DFT results

cadmium mercury zinc sulfide CdHg₂ZnS₄ [I4̄2m], Sb-for-S substitution (Sb_S), substitution level 1/16 by HSE (remark: doubtful) -> total magnetic moment per cell 1 μ_B